Computed values

HSE06 on r2SCAN geometries gives an O atom (bonded to 1 In and 2 Zn at 1.92 to 2.13 Å) in amorphous In-Ga-Zn oxide (In:Ga:Zn = 2:1:3) (defect-free, quenched sample 6) (remark: such values missed their lab check; a learned potential made the glass) a quadrupole coupling C_Q of ¹⁷O of -1.55 MHz.
r²SCAN predicts that an O atom (bonded to 1 In and 2 Ga; 2.56 Å from the defect) at interstitial H (charge -1; as H on metal; nearest metals Ga at 1.7 Å, In at 1.9 Å, In at 2.9 Å, In at 3.2 Å and Ga at 3.6 Å) in amorphous indium gallium oxide with an atomic In:Ga ratio of 2:1 (remark: such values missed their lab check; a learned potential made the glass; usually not the lowest form at this charge) has a quadrupole coupling C_Q of ¹⁷O of 6.27 MHz and a field-gradient asymmetry η of 0.33.
r²SCAN predicts that an O atom (bonded to 2 In and 1 Ga at 1.97 to 2.17 Å) in amorphous indium gallium oxide with an atomic In:Ga ratio of 3:1 (defect-free, melt-quenched sample 7) (remark: such values missed their lab check; a learned potential made the glass) has a quadrupole coupling C_Q of ¹⁷O of 4.63 MHz and a field-gradient asymmetry η of 0.45.
LAK on r2SCAN geometries gives an O atom (bonded to 4 In; 2.73 Å from the defect) at an O vacancy holding one H (charge -1; as H on metal; the missing O was bonded to 2 In and 2 Zn; nearest metals Zn at 1.9 Å, In at 2.1 Å, Zn at 2.4 Å, In at 2.5 Å and Zn at 2.9 Å) in amorphous indium zinc oxide with an atomic In:Zn ratio of 1:2 (remark: such values missed their lab check; a learned potential made the glass; it may ionize in a larger cell; metals trap two of the electrons, and in HSE06 such forms are almost never as stable as charge +1; includes a lasting rearrangement of the glass) a quadrupole coupling C_Q of ¹⁷O of 0.92 MHz.
LAK on r2SCAN geometries predicts that an O atom (bonded to 2 In and 2 Ga; 3.42 Å from the defect) at an O vacancy (charge +2; the missing O was bonded to 3 In and 1 Ga; nearest metals In at 2.0 Å, In at 2.1 Å, Ga at 2.3 Å, In at 2.5 Å and Ga at 3.3 Å) in amorphous indium gallium oxide with an atomic In:Ga ratio of 1:1 (remark: such values missed their lab check; a learned potential made the glass) has a quadrupole coupling C_Q of ¹⁷O of -2.57 MHz.
r²SCAN predicts that an O atom (bonded to 3 In at 2.03 to 2.08 Å) in amorphous indium zinc oxide with an atomic In:Zn ratio of 5:1 (defect-free, melt-quenched sample 3) (remark: such values missed their lab check; a learned potential made the glass) has a quadrupole coupling C_Q of ¹⁷O of 5.42 MHz and a field-gradient asymmetry η of 0.44.
HSE06 on r2SCAN geometries gives an O atom (bonded to 3 Ga; 3.63 Å from the defect) at an O vacancy holding one H (charge +1; as H on metal; the missing O was bonded to 2 Ga; nearest metals Ga at 1.8 Å, Ga at 2.4 Å, Zn at 2.7 Å, Ga at 2.9 Å and Zn at 3.0 Å) in a-InGaZnO (In:Ga:Zn = 1:4:1) (remark: such values missed their lab check; a learned potential made the glass) a quadrupole coupling C_Q of ¹⁷O of 3.68 MHz.
HSE06 on r2SCAN geometries gives an O atom (bonded to 1 In, 1 Ga and 2 Zn; 2.74 Å from the defect) at an O vacancy (charge 0; the missing O was bonded to 2 In, 1 Ga and 1 Zn; nearest metals Zn at 1.5 Å, Ga at 1.6 Å, In at 2.7 Å, In at 2.7 Å and Zn at 3.2 Å) in a-InGaZnO (In:Ga:Zn = 2:1:2) (remark: such values missed their lab check; a learned potential made the glass) a quadrupole coupling C_Q of ¹⁷O of -4.41 MHz.
HSE06 on r2SCAN geometries gives an O atom (bonded to 1 In and 3 Zn; 3.20 Å from the defect) at an O vacancy (charge 0; the missing O was bonded to 1 In and 3 Zn; nearest metals Zn at 1.6 Å, Zn at 2.1 Å, Zn at 2.3 Å, In at 2.6 Å and Zn at 3.3 Å) in amorphous In-Zn oxide (In:Zn = 1:5) (remark: such values missed their lab check; a learned potential made the glass) a quadrupole coupling C_Q of ¹⁷O of 2.06 MHz.
HSE06 on r2SCAN geometries gives an O atom (bonded to 3 Ga; 2.95 Å from the defect) at an O vacancy holding one H (charge +1; as H on metal; the missing O was bonded to 2 In and 2 Ga; nearest metals Ga at 1.9 Å, In at 2.1 Å, In at 2.3 Å, Ga at 2.5 Å and Ga at 3.7 Å) in amorphous indium gallium oxide with an atomic In:Ga ratio of 1:2 (remark: such values missed their lab check; a learned potential made the glass; the structure isn't a minimum in HSE06) a quadrupole coupling C_Q of ¹⁷O of 4.57 MHz.
LAK on r2SCAN geometries gives an O atom (bonded to 2 In, 1 Ga and 1 Zn; to 2 In and 2 Zn without the defect; 3.14 Å from the defect) at an O vacancy holding two H (charge +2; as one H on metal and a hydroxyl; the missing O was bonded to 2 In and 1 Ga; nearest metals Ga at 1.8 Å, In at 2.3 Å, In at 2.4 Å, Zn at 3.4 Å and Zn at 3.7 Å) in a-InGaZnO (In:Ga:Zn = 5:1:6) (remark: such values missed their lab check; a learned potential made the glass) a quadrupole coupling C_Q of ¹⁷O of -2.98 MHz.
LAK on r2SCAN geometries gives an O atom (bonded to 3 Ga; 2.66 Å from the defect) at interstitial H (charge -1; as a hydroxyl; nearest metals Ga at 2.4 Å, Ga at 2.6 Å, Ga at 2.7 Å, Zn at 3.0 Å and Ga at 3.2 Å) in amorphous gallium zinc oxide with an atomic Ga:Zn ratio of 5:1 (remark: such values missed their lab check; a learned potential made the glass; metals trap two of the electrons) a quadrupole coupling C_Q of ¹⁷O of 4.71 MHz.
HSE06 on r2SCAN geometries gives an O atom (bonded to 2 Ga and 1 Zn; 2.86 Å from the defect) at an O vacancy with one H 3.4 Å away (charge +1; as H on metal; the missing O was bonded to 2 Ga and 1 Zn; the metals nearest to the vacant site are Ga at 1.7 Å, Ga at 2.0 Å, Zn at 2.1 Å, Ga at 3.3 Å and Zn at 3.4 Å) in amorphous Ga-Zn oxide (Ga:Zn = 2:1) (remark: such values missed their lab check; a learned potential made the glass; the sign means little, as η is near 1) a quadrupole coupling C_Q of ¹⁷O of -4.59 MHz.
LAK on r2SCAN geometries gives an O atom (bonded to 4 Zn; 3.22 Å from the defect) at an O vacancy holding one H (charge -1; as H on metal; the missing O was bonded to 2 In and 2 Zn; nearest metals Zn at 2.1 Å, In at 2.2 Å, In at 2.3 Å, Zn at 2.8 Å and Zn at 3.0 Å) in amorphous indium zinc oxide with an atomic In:Zn ratio of 1:3 (remark: such values missed their lab check; a learned potential made the glass; it may ionize in a larger cell; metals trap two of the electrons, and in HSE06 such forms are almost never as stable as charge +1) a quadrupole coupling C_Q of ¹⁷O of -1.36 MHz.
r²SCAN predicts that an O atom (bonded to 4 Zn; 3.00 Å from the defect) at interstitial H (charge -1; as a hydroxyl; nearest metals Zn at 2.2 Å, Zn at 2.4 Å, Zn at 2.4 Å, Zn at 2.5 Å and Zn at 2.6 Å) in amorphous Ga-Zn oxide (Ga:Zn = 1:2) (remark: such values missed their lab check; a learned potential made the glass; metals trap two of the electrons, and in HSE06 such forms are almost never as stable as charge +1; includes a lasting rearrangement of the glass) has a quadrupole coupling C_Q of ¹⁷O of -1.73 MHz and a field-gradient asymmetry η of 0.61.
LAK on r2SCAN geometries predicts that an O atom (bonded to 3 Ga; 2.71 Å from the defect) at interstitial H (charge +1; as a hydroxyl; nearest metals Ga at 2.3 Å, Ga at 2.5 Å, Ga at 2.6 Å, Ga at 3.0 Å and Ga at 3.2 Å) in amorphous indium gallium oxide with an atomic In:Ga ratio of 1:5 (remark: such values missed their lab check; a learned potential made the glass) has a quadrupole coupling C_Q of ¹⁷O of 5.53 MHz.
r²SCAN predicts that an O atom (bonded to 3 Ga; 3.73 Å from the defect) at interstitial H (charge -1; as a hydroxyl; nearest metals Ga at 2.2 Å, Zn at 2.4 Å, Zn at 2.5 Å, Ga at 2.5 Å and Zn at 2.6 Å) in a-InGaZnO (In:Ga:Zn = 1:2:1) (remark: such values missed their lab check; a learned potential made the glass; metals trap two of the electrons, and in HSE06 such forms are almost never as stable as charge +1; includes a lasting rearrangement of the glass) has a quadrupole coupling C_Q of ¹⁷O of 5.59 MHz and a field-gradient asymmetry η of 0.37.
HSE06 on r2SCAN geometries predicts that an O atom (bonded to 2 Ga and 1 Zn; 3.22 Å from the defect) at interstitial H (charge +1; as a hydroxyl; nearest metals Ga at 2.6 Å, In at 2.7 Å, In at 2.7 Å, Zn at 3.2 Å and Ga at 3.2 Å) in a-InGaZnO (In:Ga:Zn = 2:3:1) (remark: such values missed their lab check; a learned potential made the glass; includes a lasting rearrangement of the glass) has a quadrupole coupling C_Q of ¹⁷O of 5.36 MHz.
r²SCAN gives an O atom (bonded to 2 In and 1 Zn at 1.89 to 2.12 Å) in amorphous indium zinc oxide with an atomic In:Zn ratio of 1:1 (defect-free, melt-quenched sample 6) (remark: such values missed their lab check; a learned potential made the glass) a quadrupole coupling C_Q of ¹⁷O of 4.01 MHz and a field-gradient asymmetry η of 0.37.
r²SCAN predicts that an O atom (neighbours Ga at 1.79 Å (which has 4 O), Zn at 1.91 Å (4 O), Zn at 1.93 Å (4 O); 2.53 Å from the defect) at interstitial H (charge -1; as H on metal; nearest metals Zn at 1.6 Å, Zn at 1.7 Å, Zn at 2.5 Å, Zn at 3.0 Å and Ga at 3.0 Å) in amorphous gallium zinc oxide with an atomic Ga:Zn ratio of 1:5 (remark: such values missed their lab check; a learned potential made the glass; usually not the lowest form at this charge; includes a lasting rearrangement of the glass) has a quadrupole coupling C_Q of ¹⁷O of 4.66 MHz and a field-gradient asymmetry η of 0.27.
LAK on r2SCAN geometries gives an O atom (bonded to 4 In; 3.99 Å from the defect) at interstitial H (charge -1; as a hydroxyl; nearest metals In at 2.6 Å, In at 2.7 Å, In at 2.8 Å, In at 2.8 Å and In at 2.9 Å) in In2O3 (amorphous) (remark: such values missed their lab check; a learned potential made the glass; metals trap two of the electrons, and in HSE06 such forms are almost never as stable as charge +1; includes a lasting rearrangement of the glass) a quadrupole coupling C_Q of ¹⁷O of -1.47 MHz.
LAK on r2SCAN geometries predicts that an O atom (bonded to 3 Ga; 3.21 Å from the defect) at interstitial H (charge +1; as a hydroxyl; nearest metals Zn at 2.5 Å, Ga at 2.5 Å, Ga at 2.5 Å, Ga at 2.6 Å and Zn at 2.8 Å) in amorphous gallium zinc oxide with an atomic Ga:Zn ratio of 1:1 (remark: such values missed their lab check; a learned potential made the glass; includes a lasting rearrangement of the glass) has a quadrupole coupling C_Q of ¹⁷O of 5.40 MHz.
r²SCAN predicts that an O atom (bonded to 1 In, 1 Ga and 2 Zn; 2.81 Å from the defect) at interstitial H (charge -1; as H on metal; nearest metals In at 1.8 Å, Zn at 1.9 Å, Zn at 2.5 Å, Zn at 3.0 Å and Zn at 3.0 Å) in a-InGaZnO (In:Ga:Zn = 1:3:6) (remark: such values missed their lab check; a learned potential made the glass; usually not the lowest form at this charge) has a quadrupole coupling C_Q of ¹⁷O of 2.47 MHz and a field-gradient asymmetry η of 0.86.
HSE06 on r2SCAN geometries predicts that an O atom (bonded to 2 In, 1 Ga and 1 Zn; to 1 In, 1 Ga and 1 Zn without the defect; 3.91 Å from the defect) at an O vacancy holding one H (charge -1; as H on metal; the missing O was bonded to 2 In and 1 Zn; nearest metals In at 1.8 Å, In at 1.9 Å, Zn at 2.2 Å, Ga at 3.3 Å and Zn at 3.5 Å) in amorphous InGaZnO4 cooled from the melt at 3 K/ps (remark: such values missed their lab check; a learned potential made the glass; it may ionize in a larger cell; metals trap two of the electrons, and in HSE06 such forms are almost never as stable as charge +1) has a quadrupole coupling C_Q of ¹⁷O of 2.72 MHz.
HSE06 on r2SCAN geometries gives an O atom (bonded to 2 In and 2 Zn; 1.83 Å from the defect) at interstitial H (charge +1; as a hydroxyl; nearest metals In at 2.6 Å, In at 2.6 Å, In at 2.7 Å, Zn at 2.8 Å and Zn at 2.9 Å) in amorphous indium zinc oxide with an atomic In:Zn ratio of 2:1 (remark: such values missed their lab check; a learned potential made the glass) a quadrupole coupling C_Q of ¹⁷O of -1.85 MHz.
LAK on r2SCAN geometries predicts that an O atom (bonded to 4 In; 2.89 Å from the defect) at an O vacancy (charge 0; the missing O was bonded to 2 In and 2 Zn; nearest metals Zn at 1.6 Å, Zn at 1.7 Å, In at 2.0 Å, In at 2.3 Å and Ga at 3.3 Å) in amorphous In-Ga-Zn oxide (In:Ga:Zn = 5:1:3) (remark: such values missed their lab check; a learned potential made the glass; the structure isn't a minimum in HSE06) has a quadrupole coupling C_Q of ¹⁷O of 2.96 MHz.
HSE06 on r2SCAN geometries gives an O atom (bonded to 2 In and 2 Ga at 1.90 to 2.41 Å) in a-InGaZnO (In:Ga:Zn = 3:2:1) (defect-free, melt-quenched sample 3) (remark: such values missed their lab check; a learned potential made the glass) a quadrupole coupling C_Q of ¹⁷O of -4.14 MHz.
r²SCAN gives an O atom (neighbours Ga at 1.89 Å (which has 3 O), In at 2.14 Å (5 O), In at 2.29 Å (5 O), In at 2.29 Å (6 O); 2.27 Å from the defect) at an O vacancy (charge 0; the missing O was bonded to 2 In and 1 Ga; nearest metals Ga at 1.5 Å, In at 1.6 Å, In at 2.3 Å, In at 3.2 Å and In at 3.5 Å) in amorphous In-Ga-Zn oxide (In:Ga:Zn = 10:1:1) (remark: such values missed their lab check; a learned potential made the glass) a quadrupole coupling C_Q of ¹⁷O of 3.10 MHz and a field-gradient asymmetry η of 0.56.
LAK on r2SCAN geometries gives an O atom (bonded to 2 Ga and 2 Zn; to 2 Ga and 1 Zn without the defect; 3.76 Å from the defect) at interstitial H (charge +1; as a hydroxyl; nearest metals Zn at 2.3 Å, Ga at 2.4 Å, Zn at 2.5 Å, Ga at 2.6 Å and Zn at 3.1 Å) in amorphous In-Ga-Zn oxide (In:Ga:Zn = 1:1:4) (remark: such values missed their lab check; a learned potential made the glass; includes a lasting rearrangement of the glass) a quadrupole coupling C_Q of ¹⁷O of 4.14 MHz.